DFT results

crystal & symmetry & system & theory & remark & result \\
\hline
Y2ScZr3N6 & C2/m & (010) surface, 4.9 Å film & r²SCAN & - & surface formation energy 2.66 J/m2 \\
B2 IrAl & Pm-3m & As substituting for Ir, 1 in 16 & BEEF-vdW & - & average DOS within approximately ±0.4 eV of the Fermi level 0.333 states/eV per atom \\
Eu1 Mo1 O4 & C2/c, no. 15 & S replacing O, 1 in 16 & PBEsol+SOC & doubtful & cell spin magnetic moment 27.82 Bohr magnetons; largest local spin magnetic moment μ_spin 6.385 Bohr magnetons; maximum absolute local orbital moment 0.507 Bohr magnetons \\
fluorite CaF2 & - & Zr replacing Ca, 1 in 8 & PET-OMat-S+D3(BJ) (machine-learned potential) & - & substitution energy 4.94 eV \\
Ir1 Ru2 Sc3 (10-10) & P-3m1, no. 164 & 7.8 Å film & GGA-PBEsol & - & average DOS within approximately ±0.2 eV of the Fermi level 0.709 states/eV per atom \\
Ga1 In2 P2 Sb1 (010) & Imm2, no. 44 & 6.3 Å film & r2SCAN+D3(BJ) & - & surface formation energy 0.88 J/m2 \\
F6 Pd1 Zn1 (11-20) & R-3, no. 148 & 10.0 Å film & r²SCAN & - & VBM depth below vacuum 8.99 eV \\
Ni1 Rh8 (001) & I4/mmm, no. 139 & 5.6 Å film & HSE & - & work function 4.97 eV \\